Calculated properties

formula & symmetry & case & method & remark & result \\
\hline
gaseous GeCl3(OSiH3) & - & name: trichloro(siloxy)germane & G0W0@ωB97X-D3(BJ)//ωB97X-D3(BJ) & not checked against measurements & binding energy of occupied level 10 (counted from the highest, with levels of like energy grouped) 25.5 eV; binding energy of occupied level 11 (counted from the highest, with levels of like energy grouped) 26.6 eV; binding energy of occupied level 12 (counted from the highest, with levels of like energy grouped) 31.2 eV \\
5-atom Sb cluster on the bare TiC(100) surface & - & most stable 3D or vertical isomer & r2SCAN+rVV10 & - & shortest Sb-Sb distance within the cluster 2.84 Å; shortest distance to a surface C atom 2.15 Å; net Bader charge on the cluster 0.61 e; net Hirshfeld spin moment on the cluster 0.0 μB; adhesion energy against the free cluster frozen in this shape (positive if bound) 7.82 eV \\
thermal ALD of CuAl2 on Al/Cu-terminated θ-CuAl2(101) from Cu(hfac)(vtms), then Al(CH3)2Cl, then H2 & - & doses: 10 Pa for 2 s then 100 Pa for 10 s then 100 Pa for 10 s, with 5 s purges, hfac: hexafluoroacetylacetonate, vtms: vinyltrimethylsilane, SiC5H12 & a mean-field microkinetic model on rev-vdW-DF2 (worse than guessing on published processes) & this model missed its lab check; the precursor already loosens a ligand as it lands; the model has no sink for the precursor's carbon, so any that stays limits growth; some by-products' volatility is assumed; saturation is unsure, as dense layers rebuild the surface; no growth of CuAl2, with solid Al2O3 favoured; that may be false, as this functional puts deposition too far uphill & net Al growth per cycle (400 °C) 0.00 atoms/nm²; net Cu growth per cycle (400 °C) 0.00 atoms/nm² \\
As dangling bond (backed by two Ga) with added SH near the interface of Al2O3 on As-terminated GaAs(001) & - & 0.7 Å inside the GaAs from interface 1, where its top As-terminated (001) surface meets Al₂O₃ & DFT (r2SCAN) & one site in one model; one charge is only metastable; a lower structure may be missing; the passivant doesn't stay bonded at the defect; the defect moves or rebonds away from this site; the same calculation in HSE06 missed its lab check & transition level above valence band of GaAs (+1/0) -0.80 eV \\
Al(CH₂CHCH₂)(C₂H₅)₂* → Al(C₂H₅)₂* + CH₂CHCH₂* on Al-terminated NiAl(100) & - & - & r2SCAN+rVV10//rev-vdW-DF2 & the same calculation in rev-vdW-DF2 missed its lab check; the top lies below the separated reactants or products & activation barrier from the adsorbed reactant -0.02 eV; energy of the transition state relative to the gas-phase reactant -2.94 eV \\
α-quartz germanium(IV) oxide & - & Al incorporated on the Ge sublattice next to P incorporated on the Ge sublattice, charge +1, spin 1/2, about C1 symmetry, nucleus: P with 4 O at 1.52 to 1.55 Å, part of the defect, 4.12 Å from the atom with the most spin & DD-PBE0 on HSE06 geometries & HSE06, which gave the structure, may spread the hole too far & net spin on the atom (in its Voronoi cell) 0.000 electrons \\
an O vacancy near the interface of HfO2/SiO2 on Si0.75Ge0.25(001) strained to Si & - & 2.6 Å into the amorphous SiO2 from interface 1, the upper (001) face of Si0.75Ge0.25 against SiO2, total charge 0, reaction: among the atoms of Si-Si + a free H atom, a step that breaks Si-H and forms Si-Si and Si-H & RPBE & one path at one site in one model; the start was held apart, and is no minimum; not checked against measurements & energy of the initial state relative to the neutral site alone and a free H atom -0.38 eV \\
hafnium diboride (HfB₂) & P6/mmm & Ta diffusion by exchange with a vacancy, Hf-site substitutional–vacancy pair, vacancy also on the Hf site & DFT (r2SCAN) & not checked against measurements; may not be converged with the cell's size & solute-vacancy binding energy (positive if they attract) 0.35 eV \\
Ge(100)-(2×1):H,OH with one of each on every dimer and all OH along the same edge of the row & - & Ti atom (in C9H21O3Ti; bonded to 3 O, and to O of the surface) of the adsorbed product of the step O-H* + Ti(OiPr)4 → O-Ti(OiPr)3* + iPrOH, surface concentration Γ = 0.78 nm⁻² & PBEsol ΔSCF on r2SCAN+rVV10 geometries & its lab check passed, but had no case like this; its calibration, in a metal, may not carry over; the product may have lower forms; less sure, as electrons probably drifted into a level that the hole pulls down; less sure for a transition metal in a compound & core-level Ti 2p3/2 binding energy (from the vacuum level of the adsorbate-free surface, calibrated to one measured line) 461.18 eV \\
In-Ga-Zn oxide (amorphous, 1:1:4 metal atomic ratio) & - & O atom (bonded to 1 In, 1 Ga and 2 Zn; 2.73 Å from the defect) at an O vacancy holding two H (charge +2; as one H on metal and a hydroxyl; the missing O was bonded to 1 In, 1 Ga and 2 Zn; nearest metals Ga at 1.9 Å, Zn at 2.0 Å, In at 2.6 Å, Ga at 3.3 Å and Zn at 3.5 Å) & DFT (r2SCAN) & such values missed their lab check; a learned potential made the glass; the structure isn't a minimum in HSE06 & quadrupole coupling C_Q of ¹⁷O 2.00 MHz; field-gradient asymmetry η 0.58 \\
the gas-phase silylation SiF4 + SiHCl3 → SiCl3SiF3 + HF & - & - & CCSD(T)//ωB97X-D3(BJ) & not checked against measurements & activation enthalpy at 298 K (from separated reactants, singlet path) 330.7 kJ/mol \\
the reaction Ni(tmeda)Cl2(g) + BH3(g) → Ni(s) + BHCl2(g) + 2 C2H2(g) + 2 HCN(g) + 6 H2(g) & - & tmeda: tetramethylethylenediamine & rev-vdW-DF2 & this method missed its lab check, putting depositions too far uphill & electronic reaction energy 8.55 eV; reaction free energy with each gas at 1 bar (200 °C) 0.67 eV; reaction free energy with each gas at 1 bar (300 °C) -0.65 eV; reaction free energy with each gas at 1 bar (400 °C) -1.98 eV \\